Computed values

zinc telluride (ZnTe), -1.6% uniaxial strain along [001] | PBE (remark: doubtful) | average electronic part of the relative permittivity: 9.109 [experiment: unstrained ZnTe (sphalerite, F-43m): electronic permittivity 7.28]
monoclinic Cd2InVO6 [C2/m, #12] | PBEsol (remark: doubtful) | average electronic part of the relative permittivity: 8.344 | directionally averaged long-wavelength refractive index: 2.889
zincblende cadmium sulphide, at 4 GPa | PBEsol (remark: doubtful) | average electronic part of the relative permittivity: 6.346 | directionally averaged long-wavelength refractive index: 2.519 [experiment: CdS (hawleyite, F-43m) at ambient pressure: refractive index 2.5 (at 589 nm); CdS (zincblende, F-43m) at ambient pressure: electronic permittivity 5.27]
tetragonal YSc2InN4 [I4/mmm, #139] | PBEsol (remark: doubtful) | average electronic part of the relative permittivity: 10.39
rutile tin dioxide [P4_2/mnm, #136] | LDA (remark: doubtful) | average electronic part of the relative permittivity: 4.459 | directionally averaged long-wavelength refractive index: 2.112 [experiment: electronic permittivity 3.9 (rutile), refractive index 1.997 (at 589 nm)]
monoclinic silica (SiO2) [Cc, #9] | PBE+D2 | average electronic part of the relative permittivity: 2.190 [experiment: SiO2 (amorphous): electronic permittivity 2.25]
trigonal Ga2AlPAs2 [P3m1, #156] | AM05 (remark: doubtful) | average electronic part of the relative permittivity: 11.42 | directionally averaged long-wavelength refractive index: 3.379
MgO [Fm-3m], +1% uniaxial strain along [111] | LDA | average electronic part of the relative permittivity: 3.220 | directionally averaged long-wavelength refractive index: 1.795 | n_e − n_o: 0.005 [experiment: unstrained MgO (Fm-3m): electronic permittivity 3 (from n squared); unstrained MgO (periclase, Fm-3m): refractive index 1.74 (visible light)]
defect chalcopyrite cadmium indium telluride | PBEsol (remark: doubtful) | average electronic part of the relative permittivity: 10.42 | directionally averaged long-wavelength refractive index: 3.228
orthorhombic ordered W0.5Mo0.5Se2 [Pmma, #51] | PBE+D3(BJ) (remark: doubtful) | average electronic part of the relative permittivity: 13.71 | directionally averaged long-wavelength refractive index: 3.703
BaSnTi2O6 [Amm2] | PBEsol (remark: doubtful) | average electronic part of the relative permittivity: 6.193 | directionally averaged long-wavelength refractive index: 2.489
orthorhombic In3Ga2AlP6 [C222, #21] | PBEsol (remark: doubtful) | average electronic part of the relative permittivity: 10.56 | directionally averaged long-wavelength refractive index: 3.250
B1 cesium chloride, +1% uniaxial strain along [111] | PBE | average electronic part of the relative permittivity: 2.364 | directionally averaged long-wavelength refractive index: 1.537 | n_e − n_o: 0.003 [experiment: unstrained CsCl (Pm-3m): electronic permittivity 2.6 (square of refractive index); unstrained CsCl (rock-salt, Fm-3m): refractive index 1.543 (at 486 nm, high-temperature phase)]
Mg2HgSeTe2 [P3m1] | PBEsol (remark: doubtful) | average electronic part of the relative permittivity: 8.274 | directionally averaged long-wavelength refractive index: 2.877
orthorhombic CsAuTe [Pmma, #51], -1.2% biaxial strain in the (001) plane | PBEsol (remark: doubtful) | average electronic part of the relative permittivity: 6.938 | directionally averaged long-wavelength refractive index: 2.634
AlCl3 [C2/m], at 4 GPa | PBE+D3 | average electronic part of the relative permittivity: 3.434 | directionally averaged long-wavelength refractive index: 1.853 [experiment: AlCl3 (C2/m) at ambient pressure: refractive index 1.56 (at 589 nm)]